DFT results

crystal	case	method	remark	result
Si–O bond cleavage in Si(OSiH3)2F-OSiH3 (a cluster model of SiO2) by H2O2 in aqueous solution with the reagent's O–O bond left intact	3 further explicit waters, etchant at 1 mol/L, associative path	LC-ωPBE-D3(BJ)/SMD//B3LYP-D4	this method missed its lab check	ΔG‡ at 25 °C (maximum rise in G from the reactants or any prior minimum) 86.6 kJ/mol; base-10 logarithm of the per-bond Eyring rate in s⁻¹ at 25 °C and an etchant concentration of 1 mol L⁻¹ -2.4
aqueous oxidation of the Si-Si bond of Si(OH)-Si across the dimer of a nine-atom cage cut from Si(100) and capped with H (a cluster model of silicon) by peracetic acid	3 further explicit waters, etchant at 1 mol/L, multistep oxidation	r2SCAN-D4/SMD//B3LYP-D4	this method missed its lab check	ΔG‡ at 25 °C (maximum rise in G from the reactants or any prior minimum) 62.1 kJ/mol; base-10 logarithm of the per-bond Eyring rate in s⁻¹ at 25 °C and an etchant concentration of 1 mol L⁻¹ 1.9
aqueous cleavage of the Zn-O bond of Zn(OH)(H2O)2-OZn(OH)(H2O)2 (a cluster model of an oxide of In, Ga, Zn or Sn, such as IGZO or ITO) by acid hydrolysis with H3O⁺	3 further explicit waters, etchant at 1 mol/L, hydrolysis	PBE0-D3(BJ)/SMD//B3LYP-D4	this method missed its lab check; a structure keeps a stray imaginary mode; the metal has fewer neighbors than in many solids, so may react far more easily than its film; the metal may hold too few waters; ωB97M-V's barriers on metals are below measured ones; forms with a further bridge, which can be much lower, were left out	ΔG‡ at 25 °C (maximum rise in G from the reactants or any prior minimum) 29.2 kJ/mol; base-10 logarithm of the per-bond Eyring rate in s⁻¹ at 25 °C and an etchant concentration of 1 mol L⁻¹ 7.7
Si-Ge bond-breaking step in wet etching of SiGe (modeled by the SiHF2-GeH3 cluster) by liquid water	3 further explicit waters, in pure water, an alternative to the lowest path found, associative path	LC-ωPBE-D3(BJ)/SMD//B3LYP-D4	this method missed its lab check; ωB97M-V's barriers for Ge and SiGe are far above those from measured etch rates	ΔG‡ at 25 °C (maximum rise in G from the reactants or any prior minimum) 79.9 kJ/mol
Si–Ge bond oxidation in SiH(GeH3)(OH)-GeH3 (SiGe cluster model) by aqueous H2O2	3 further explicit waters, etchant at 1 mol/L, multistep oxidation	LC-ωPBE-D3(BJ)/SMD//B3LYP-D4	this method missed its lab check; ωB97M-V's barriers for Ge and SiGe are far above those from measured etch rates	ΔG‡ at 25 °C (maximum rise in G from the reactants or any prior minimum) 109.6 kJ/mol; base-10 logarithm of the per-bond Eyring rate in s⁻¹ at 25 °C and an etchant concentration of 1 mol L⁻¹ -6.4
the aqueous cleavage of the Zr-N bond of ZrF3-NHZr(OH)3 (a cluster model of the oxidised surface of a nitride of Zr) by H2O2 (keeping its O-O bond)	3 further explicit waters, etchant at 1 mol/L, a path on which the metal first binds the new group	ωB97M-V/SMD//B3LYP-D4	this method missed its lab check; the metal has fewer neighbors than in many solids, so may react far more easily than its film; the metal may hold too few waters; ωB97M-V's barriers on metals are below measured ones; forms with a further bridge, which can be much lower, were left out	ΔG‡ at 25 °C (maximum rise in G from the reactants or any prior minimum) 52.9 kJ/mol; base-10 logarithm of the per-bond Eyring rate in s⁻¹ at 25 °C and an etchant concentration of 1 mol L⁻¹ 3.5
Si-O bond cleavage in Si(OH)3-OH by HF in aqueous solution	2 further explicit waters, etchant at 1 mol/L, associative path	DLPNO-CCSD(T)/CBS//B3LYP-D4 plus ωB97M-V/SMD solvation	this method missed its lab check	ΔG‡ at 25 °C (maximum rise in G from the reactants or any prior minimum) 75.4 kJ/mol; base-10 logarithm of the per-bond Eyring rate in s⁻¹ at 25 °C and an etchant concentration of 1 mol L⁻¹ -0.4
aqueous cleavage of the Si-O bond of Si(OH)2-O in the ring Si(OH)2O(Si(OH)2O) (a cluster model of strained SiO2) by acid hydrolysis with H3O⁺	3 further explicit waters, etchant at 1 mol/L, an alternative to the lowest path found, associative path	ωB97M-V/SMD//B3LYP-D4	this method missed its lab check; probably too high, as the hydronium must stay beside the bond	ΔG‡ at 25 °C (maximum rise in G from the reactants or any prior minimum) 60.7 kJ/mol
Si nitride Si-N bond cleavage by H2PO4⁻ (Si(OH)3-N(SiH3)2 cluster, aqueous phase)	3 further explicit waters, etchant at 1 mol/L, an alternative to the lowest path found, associative path	ωB97M-V/C-PCM//B3LYP-D4	this method missed its lab check; ωB97M-V's Si-N barriers are far below those from measured etch rates	ΔG‡ at 25 °C (maximum rise in G from the reactants or any prior minimum) 74.3 kJ/mol
the aqueous oxidation of the Ge-Si bond of Ge(GeH3)(SiH3)(OH)-SiH3 (a cluster model of SiGe) by H2O2	3 further explicit waters, etchant at 1 mol/L, multistep oxidation	LC-ωPBE-D3(BJ)/SMD//B3LYP-D4	this method missed its lab check; ωB97M-V's barriers for Ge and SiGe are far above those from measured etch rates	ΔG‡ at 25 °C (maximum rise in G from the reactants or any prior minimum) 115.6 kJ/mol; base-10 logarithm of the per-bond Eyring rate in s⁻¹ at 25 °C and an etchant concentration of 1 mol L⁻¹ -7.5
Si(OH)-Si + HF2⁻ reaction in water (Si–Si cleavage below the dimer, H-capped Si9 cluster of Si(100))	3 further explicit waters, etchant at 1 mol/L, associative path	ωB97M-V/SMD//B3LYP-D4	this method missed its lab check	ΔG‡ at 25 °C (maximum rise in G from the reactants or any prior minimum) 56.8 kJ/mol; base-10 logarithm of the per-bond Eyring rate in s⁻¹ at 25 °C and an etchant concentration of 1 mol L⁻¹ 2.8; log10 of the bimolecular Eyring rate constant per bond (L mol⁻¹ s⁻¹, 25 °C, dilute limit) 2.8
Si-O bond-breaking step in wet etching of SiO2 (modeled by the SiF3-OSi(OH)F2 cluster) by liquid water	3 further explicit waters, in pure water, an alternative to the lowest path found, associative path	ωB97M-V/C-PCM//B3LYP-D4	this method missed its lab check; rough, as a constrained structure stands in for a saddle	ΔG‡ at 25 °C (maximum rise in G from the reactants or any prior minimum) 31.6 kJ/mol